r2SCAN meta-GGA run on Sr3Pd2Sn7 (Cmmm) finished: 400–700 nm absorption cross section per volume of a sphere in water in the small-particle limit = 20 μm²/μm³, 700–1350 nm absorption cross section per volume of a sphere in water in the small-particle limit = 5.3 μm²/μm³
r2SCAN meta-GGA run on GaPdAg2F6 (P-1) finished: 45 component of the elastic stiffness tensor in Voigt notation = 4.2 GPa, 46 component of the elastic stiffness tensor in Voigt notation = -10.3 GPa, 56 component of the elastic stiffness tensor in Voigt notation = -2.8 GPa
r2SCAN meta-GGA run on Ca2Au3Ga4Sn (P-4m2) finished: average QTAIM atomic volume of Ca = 14.7 Å³, average QTAIM atomic volume of Au = 27.8 Å³, average QTAIM atomic volume of Ga = 17.9 Å³, average QTAIM atomic volume of Sn = 24.3 Å³
r2SCAN meta-GGA run on IrMg2Sc (Cmcm) finished: unscreened plasma energy of the conduction electrons = 4.19 eV, lowest bare plasma energy over all polarisations = 3.63 eV, energy of the lowest plasmon mode = 10.69 eV, Q_LSP (−ε′/ε″) at 633 nm = 0.12, αs (opaque sample) = 44 %, luminous transmittance of a 10 nm thick film = 35 %
r2SCAN meta-GGA run on Ca2InSn5 (Pbam) finished: CIELAB lightness = 93, CIELAB a* = -1, CIELAB b* = 1, CIELAB chroma C* = 1
r2SCAN + spin-orbit coupling run on Y2BiF11 (Ibam) finished: spin splitting of the valence band = 0.00 meV, valence-band spin-splitting coefficient α = 0.00 eV Å, spin-orbit-induced spin splitting in the conduction band = 0.00 meV, conduction band spin splitting parameter αc = 0.00 eV Å
r2SCAN+U run on VOF2 (P1) finished: electron effective mass along a direction 19° from [11−1] = 8.1 mₑ, electron effective mass along a direction 30° from [111] = 17 mₑ, electron effective mass along a direction 6° from [1−10] = 45 mₑ
r2SCAN meta-GGA run on LaAg5Ga2 (Immm) finished: Ag–Ga nearest-neighbor distance = 2.58 Å, La–Ga nearest-neighbor distance = 3.20 Å
r2SCAN shifted to the HSE06 gap + spin-orbit coupling run on Pb2CaBr6 (R-3m) finished: refractive index for 589 nm light polarised normal to the c axis = 2.26, refractive index n in the crystallographic c direction at λ = 589 nm = 2.18
r2SCAN meta-GGA run on MgCaBa2 (P4mm) finished: magnetization = 0.016 T, degree of spin polarisation at the Fermi energy = 32 %
r2SCAN meta-GGA run on AlZn2BaSi (Imm2) finished: Ba 5d partial density of states at the Fermi level per eV per Ba atom = 0.43, Zn 3d partial density of states at the Fermi level per eV per Zn atom = 0.009, Al 3p partial density of states at the Fermi level per eV per Al atom = 0.28, Si 3p partial density of states at the Fermi level per eV per Si atom = 0.22
r2SCAN meta-GGA run on Ga2Be3Nb3 (Cmcm) finished: Nb 4d partial density of states at the Fermi level per eV per Nb atom = 0.59, Ga 4s partial density of states at the Fermi level per eV per Ga atom = 0.004, Ga 4p partial density of states at the Fermi level per eV per Ga atom = 0.068
r2SCAN meta-GGA run on Ag2CoY3 (Cmmm) finished: E_form = -0.24 eV per atom
r2SCAN meta-GGA run on Mn4NbMg (F-43m) finished: Nb 4d partial density of states at the Fermi level per eV per Nb atom = 0.63, Mn 3d partial density of states at the Fermi level per eV per Mn atom = 0.53
r2SCAN+rVV10 run on AuICl4 (C2/c) finished: volume per atom = 30.8 Å3/atom
r2SCAN meta-GGA run on PbBaF6 (R-3m) finished: Vzz at the Ba nucleus = 7.48 ×10²¹ V/m², asymmetry parameter η of the Ba EFG tensor = 0.00, absolute value of the nuclear quadrupole coupling constant of barium = 42.7 MHz, highest nuclear quadrupole resonance frequency of barium = 21.3 MHz, Vzz at the Pb nucleus = -13.7 ×10²¹ V/m², asymmetry parameter η of the Pb EFG tensor = 0.00
r2SCAN meta-GGA run on Ta11Ni2Se8 (Pnnm) finished: maximum ρλ over the transport axes = 88.8 ×10⁻¹⁶ Ω m², spin polarisation of the current = 8 %
r2SCAN meta-GGA run on Fe2Al3 (I4/mmm) finished: average QTAIM atomic volume of Fe = 20.1 Å³, average QTAIM atomic volume of Al = 7.3 Å³
r2SCAN meta-GGA run on Al5Fe6V (P2/m) (remark: metallic, and in good metals electrons carry most of the heat) finished: ratio of bulk modulus to shear modulus = 1.12, longitudinal speed of sound = 6.51 km s⁻¹, shear-wave speed cs = 4.16 km s⁻¹, average sound speed v_avg = 4.57 km s⁻¹, Debye temperature θD = 591 K, minimum lattice thermal conductivity κ_min = 1.6 W/(m·K)
r2SCAN meta-GGA run on Fe2NdSi2 (I4/mmm) finished: interband contribution to ε2 at 0.5 eV = 42, interband contribution to ε2 at 0.75 eV = 31, interband contribution to ε2 at 1 eV = 26, interband contribution to ε2 at 1.25 eV = 22, interband contribution to ε2 at 1.5 eV = 19, interband contribution to ε2 at 2 eV = 14
r2SCAN meta-GGA run on RhFe2Sc6 (Immm) finished: electron occupation of the 3d subshell per scandium atom = 1.9, occupied Sc 3d band centre relative to EF = -1.52 eV, electron occupation of the 3d subshell per iron atom = 6.9, occupied Fe 3d band centre relative to EF = -2.34 eV, electron occupation of the 4d subshell per rhodium atom = 8.4, occupied Rh 4d band centre relative to EF = -2.76 eV
r2SCAN meta-GGA run on InNiMg3 (C2/m) finished: maximum ρλ over the transport axes = 20.4 ×10⁻¹⁶ Ω m²
r2SCAN+rVV10 run on PuBeCsS3 (P21/m) finished: electron band mass = 19.00 mₑ
r2SCAN+rVV10 run on Bi4AuNi (C2/c) finished: CIELAB lightness = 83, CIELAB a* = 1, CIELAB b* = -1, CIELAB chroma C* = 1
r2SCAN meta-GGA run on Fe4SnAs12 (Im-3) finished: Fe–As nearest-neighbor distance = 2.38 Å, Sn–As nearest-neighbor distance = 3.15 Å
r2SCAN meta-GGA run on Sr4PdGa3 (Pmm2) finished: shear modulus G = 17.3 GPa, Young's modulus E = 44.3 GPa, Poisson's ratio = 0.28, ρ_calc = 4.56 g/cc, bulk modulus B = 33.2 GPa, Ranganathan–Ostoja-Starzewski anisotropy index = 0.66
r2SCAN shifted to the HSE06 gap run on GaKH3BP2O10 (C2/c) finished: threshold energy for direct absorption of 1 per micrometer = 7.66 eV, calculated absorption onset energy minus bandgap = 0.53 eV, threshold energy for direct absorption of 10 per micrometer = 8.64 eV, α at 589 nm (direct transitions only) = 0.00 per μm, ideal solar cell efficiency for a 0.5 μm thick absorber with direct absorption only = 0.0 %
r2SCAN meta-GGA run on Pm6NiSi2S14 (P3) (remark: 4f levels left out) finished: E_hull = 0.0 meV per atom, ρ_calc = 4.74 g/cc, total magnetization excluding 4f moments = 2 μB per formula unit
r2SCAN meta-GGA run on InAg3La3 (C2/m) finished: net spin moment = 0.09 μB per atom
r2SCAN shifted to the HSE06 gap run on Ti3Cu2P6TeO24 (R3) finished: calculated absorption onset energy minus bandgap = 0.01 eV, threshold energy for direct absorption of 10 per micrometer = 2.35 eV, α at 589 nm (direct transitions only) = 0.00 per μm, ideal solar cell efficiency for a 0.5 μm thick absorber with direct absorption only = 18.9 %
r2SCAN meta-GGA run on InZn2SbO6 (R3) finished: bulk modulus B = 184 GPa
r2SCAN meta-GGA run on IrNaK3O6 (R-3c) finished: maximum spin moment within an atomic sphere = 0.34 μ_B, altermagnetic stabilisation energy, min E_other − min EAM = -3.8 meV per magnetic atom